Computed values

When TiPd5Au2 in I4/mmm is calculated with DFT (r2SCAN), the R(450 nm) is 65 %, the R(550 nm) is 67 %, the R(633 nm) is 71 % and the R(650 nm) is 71 %.
When LaPt2Ga2 in P4/nmm is calculated with DFT (r2SCAN), the R(450 nm) is 46 %, the R(550 nm) is 49 %, the R(633 nm) is 59 % and the R(650 nm) is 60 %.
When NdAuAl in Pnma is calculated with DFT (r2SCAN), the R(450 nm) is 42 %, the R(550 nm) is 52 %, the R(633 nm) is 56 % and the R(650 nm) is 56 %.
We ran DFT (r2SCAN) on LaIrPtP2 in P4/nmm and found that its R(450 nm) is 36 %, its R(550 nm) is 38 %, its R(633 nm) is 40 % and its R(650 nm) is 41 %.